{"formula": "amorphous SiOCN containing 11 atomic percent hydrogen (modeled as Si₄₀O₄₀N₁₈C₁₀H₁₄)", "case": "reaction Si-O + H2 → Si-H + H-O of one molecule with one Si-O bond, for the bond that gave the lowest TS in the search", "xc": "PBE0-D3(BJ) on r2SCAN+rVV10 geometries", "remark": "barely checked against measurements; the glass is a bond-switching model; probably about 0.2 eV too low, to judge by coupled cluster on molecules", "activation energy relative to the molecule's lowest-energy state next to the bond [eV]": 1.79}
{"formula": "H-covered Ge(001)-2×1, with its top layer of Si", "case": "reaction H* + H* → H2(g) (recombinative desorption; both atoms leave one Si atom) with both atoms from the first of two neighbouring top atoms that aren't dimerised (SiH-H and SiH-H), 2.56 nm² slab cell", "xc": "r2SCAN+rVV10", "remark": "this method missed its lab check on barriers; the saddle covers only part of the step", "activation energy [eV]": 1.99, "barrier for the back reaction of the adsorbed products [eV]": 0.27}